Calculated properties

| Formula | Space group | System | Theory | Remark | Result | experimental value |
|---|---|---|---|---|---|---|
| trigonal ordered Si₀.₅Ge₀.₃₇₅Sn₀.₁₂₅ | P3m1 | - | r2SCAN meta-GGA | - | lattice constant a 3.996 Å; lattice constant c 13.18 Å; density 4.092 g/cm³; mean distance to the nearest neighbour 2.416 Å | - |
| monoclinic ordered GeS₀.₅Te₁.₅ | Cm | +0.8% biaxial strain in the (001) plane | r2SCAN+D3(BJ) | doubtful: a label or description may not fit the structure that was computed; without LO-TO splitting | highest zone-center phonon 381 cm-1 | - |
| trigonal ordered Ga₂.₅Al₀.₅NSb₂ | P3m1 | - | r2SCAN meta-GGA | - | formation energy 0.11 eV/atom | - |
| SnSi7 | P-4m2 | +2.4% biaxial strain in the (001) plane | r2SCAN meta-GGA | - | calculated smallest direct gap 0.437 eV | - |
| tetragonal PtS | - | - | DFT-LDA | - | calculated smallest direct gap 0.460 eV | band gap 0.64 eV (tetragonal, B17, polycrystal, thermal gap, p-type) |
| rhombohedral V₂IrC | R3m | +1% uniaxial strain along [11-20], other dimensions held | DFT-LDA | - | density of states within about 0.2 eV of the Fermi level 0.634 states/eV per atom; mean Fermi velocity 2.943 10⁵ m/s | - |
| Fe2P-type Pt2Ge | P-62m | - | PET-OMat-S (machine-learned potential) | - | volume 15.9 Å³/atom | - |
| hexagonal CaGaAsO | P6₃mc | - | DFT (PBEsol) | - | formation energy -1.64 eV/atom | - |
| tetragonal Mg₃RhCu₂ | P4/mmm | - | r2SCAN meta-GGA | - | resistivity at 300 K 6.7 μΩ cm | - |
| trigonal VZrS₃Te | P3m1 | - | rVV10 | - | bulk modulus 35 GPa | - |
| rhombohedral SrBi₂S₄ | R3̄m | - | r2SCAN+rVV10+SOC | - | volume 26.5 Å³/atom | - |
| HfTiNS | P63mc | - | MACE-MPA-0 (machine-learned potential) | - | shear modulus (Hill average) 88.60 GPa; Young's modulus (Hill average) 220.8 GPa; elastic constant C11 260.2 GPa; elastic constant C12 76.12 GPa; elastic constant C13 95.83 GPa; elastic constant C33 247.1 GPa | - |
| trigonal MgZn₅O₆ | P3̄m1 | at 6 GPa | DFT (PBEsol) | - | static dielectric constant 19.5 | - |
| rhombohedral Rh₂PtNiAl₄ | R3̄m | +3% shear strain between [1-100] and [0001] | HSE06 hybrid DFT | - | density of states within about 0.2 eV of the Fermi level 0.325 states/eV per atom; energy relative to the unstrained cell -3.996 meV/atom; shear stress -1.892 GPa | - |
| monoclinic ordered CuIn₀.₅Al₀.₅O₂ | C2/m | - | LC-ωPBE+SOC | - | calculated smallest direct gap 8.220 eV | - |
| tetragonal Sc₂ZrNbGe₂ | P4̄m2 | - | HSE06 hybrid DFT | - | bulk modulus 110 GPa | - |